Calculations on Al3RhY in Pnma, #62 with DFT (r2SCAN) yield an energy of formation of -0.79 eV/atom.

Calculations on Fe2NaK3O8 in P-3m1, #164 with r2SCAN+U yield a mean spins with what they induce (Fe) of 2 μB.

With r2SCAN+U+rVV10, we obtain for Tl2VHCl6 in P21/c a volume of 25.6 Å³/atom.

With DFT (r2SCAN), we obtain for KO3 in I4/mcm, #140 an electron mass (in the ab plane) of 50 m_e and an electron mass (along c) of 23 m_e.